{"formula": "orthorhombic MgCoF4", "sg": "Cmmm", "xc": "CHGNet 0.3.0 (machine-learned potential)", "isotropic shear modulus μ (Hill approximation) [GPa]": 27.68, "Young's modulus (Voigt–Reuss–Hill average) [GPa]": 73.14, "Poisson's ratio (Hill)": 0.321, "v_L (polycrystal) [km/s]": 5.299, "isotropic aggregate V_S [km/s]": 2.720, "Debye temperature Θ_D from the average sound velocity [K]": 398.6}
{"formula": "BaSrCuO3", "sg": "Imm2", "xc": "SevenNet-0 (machine-learned potential)", "isotropic shear modulus μ (Hill approximation) [GPa]": 42.65, "Young's modulus (Voigt–Reuss–Hill average) [GPa]": 110.0}